When v_{Ti} (q = 0) (11-fold site) in Ti5Ni4P4 (No. 2) (26 atoms per supercell, pure elements as reference) is calculated with hybrid DFT (HSE06) (remark: doubtful: it includes the strain energy of another functional's geometry), the defect formation energy is 3.48 eV.
When v_{Ba} (q = 0) in BaMgAuAg (No. 160) (32 atoms per supercell, pure elements as reference) is calculated with PET-MAD-S 1.6 (machine-learned potential), the defect formation energy is 2.68 eV.